cubic Hg3NaF8 (#221)
functional: r²SCAN
mercury site moment: 0.10 μ_B
fluorine site moment: 0.09 μ_B